DFT results

the second transition state in the aqueous cleavage of the Ge-N bond of GeF3-NHGe(OH)3 (a cluster model of the oxidised surface of a nitride of Ge) by acid hydrolysis with H3O⁺, 3 further explicit waters, etchant at 1 mol/L, associative path; at this point: H transfer / B3LYP-D4/C-PCM / internuclear distance of the scissile Ge–N bond to the leaving group 1.884 Å / absolute value of the imaginary frequency 764 cm⁻¹
third transition state in the aqueous cleavage of the Ge-N bond of GeF3-NHGe(OH)3 (a cluster model of the oxidised surface of a nitride of Ge) by HF, 3 further explicit waters, etchant at 1 mol/L, associative path; at this point: 2 H transfers / B3LYP-D4/C-PCM / internuclear distance of the scissile Ge–N bond to the leaving group 1.933 Å / absolute value of the imaginary frequency 470 cm⁻¹
third transition state in the aqueous cleavage of the Ge-N bond of GeF3-NHGe(OH)3 (a cluster model of the oxidised surface of a nitride of Ge) by water, 3 further explicit waters, in pure water, associative path; at this point: H transfer / B3LYP-D4/C-PCM / internuclear distance of the scissile Ge–N bond to the leaving group 1.893 Å / absolute value of the imaginary frequency 900 cm⁻¹
second intermediate in the aqueous cleavage of the Ge-N bond of GeF3-NH2 (a cluster model of the oxidised surface of a nitride of Ge) by H2O2 (keeping its O-O bond), 3 further explicit waters, etchant at 1 mol/L, associative path; at this point: adduct / B3LYP-D4/C-PCM / internuclear distance of the scissile Ge–N bond to the leaving group 1.846 Å / length of the new Ge-O bond 1.839 Å / entering group–reaction centre–leaving group bond angle 122 degrees